Formula  Space group  Case  Theory  Remark  Result
rhombohedral InAl₃Sb₂As₂  R3m, rhombohedral  -  r2SCAN+D3(BJ)  -  average electron effective mass 0.09 m0
trigonal BiGaSeO₆  P312, trigonal  -  HLE17  -  computed Eg (direct) 2.156 eV
tetragonal Hf₄W  I4/m, tetragonal  -  r2SCAN+rVV10  -  volume 21 Å³ per atom
rhombohedral Pb₄SSe₂Te  R3m, rhombohedral  -  GFN1-xTB (tight binding)  -  volume 26 Å³ per atom
CaAl2O4  P21/m  +1.6% biaxial strain in the (001) plane  DFT-PBEsol  -  lowest zone-centre optic mode frequency (negative when imaginary) 140.1 cm⁻¹
TaRu3Ga2  P4/mmm  -  DFT-PBEsol  -  Voigt–Reuss–Hill shear modulus 112.2 GPa; Young's modulus E in the Hill approximation 291.7 GPa; elastic stiffness coefficient c11 407.5 GPa; elastic stiffness coefficient c12 167.9 GPa; elastic stiffness coefficient c13 159.7 GPa; elastic stiffness coefficient c33 394.6 GPa
In5GaAs2Sb4  C2  +3% biaxial strain in the (001) plane  DFT-r2SCAN  -  strain energy 14.50 meV per atom; average in-plane stress (σxx + σyy)/2 (tensile > 0) 2.375 GPa
monoclinic Cu₂MgIn₂Se₅  Cm, monoclinic  -  optB86b-vdW  doubtful: it includes the strain energy of another functional's geometry  formation energy -0.6 eV per atom
trigonal WCrSi₂C₄  P3m1, trigonal  -  DFT-PBEsol  without LO-TO splitting  highest-frequency Γ mode without LO–TO splitting 790 cm⁻¹
rhombohedral ZnAlAsS  R3m, rhombohedral  -  DFT-r2SCAN  -  formation energy -0.8 eV per atom
orthorhombic Ga₂TaBiO₈  Cmmm, orthorhombic  -  DFT-r2SCAN  -  density 8.060 g/cm³; average nearest-neighbor distance 1.992 Å; a-axis length 6.496 Å; b-axis lattice constant 6.632 Å; lattice parameter c 6.287 Å; mean distance between the bismuth site and the 6 closest atoms 2.103 Å
hexagonal ordered Zn₀.₂₅Cd₀.₇₅S  P6₃mc, hexagonal  -  DFT-r2SCAN  -  density 4.627 g/cm³; average nearest-neighbor distance 2.414 Å; a-axis length 8.136 Å; lattice parameter c 6.647 Å; average nearest-neighbor distance around Cd (CN = 4) 2.542 Å; average nearest-neighbor distance around Zn (CN = 4) 2.349 Å
tetragonal Rh₂CuSi₂  P4/mbm, tetragonal  -  DFT (LDA)  -  volume 13 Å³ per atom
Mg2Zn5O7  R3m  -  DFT-PBEsol  -  harmonic average of the effective mass of holes over crystal directions 0.703 m0; Voigt–Reuss–Hill shear modulus 41.33 GPa; Young's modulus E in the Hill approximation 112.7 GPa; elastic stiffness coefficient c11 213.6 GPa; elastic stiffness coefficient c12 109.1 GPa
triclinic IBr₃  P1̄, triclinic  at 1 gigapascals  DD-RSH-CAM  -  computed Eg (direct) 2.481 eV
trigonal Hf₂Ta₃NbC₆  P3̄m1, trigonal  -  SevenNet-l3i5 (machine-learned potential)  without LO-TO splitting  highest-frequency Γ mode without LO–TO splitting 686 cm⁻¹